DFT results

r2SCAN gives the (11-20) surface plane of NaGaSi in P6_3/mmc, #194 (film thickness 8.2 Å) a calculated band gap of 0.54 eV.